Simulation summary

We ran rVV10 on C16H11IO (P1) and found that its hole effective mass (harmonic mean over directions) is 2.094 m_0.
We ran MACE-MPA-0 (machine-learned potential) on MnOs4Co2Pd (I4/mmm) and found that its minimum optical phonon frequency ω_min at the Γ point (imaginary modes negative) is -142.4 cm^-1.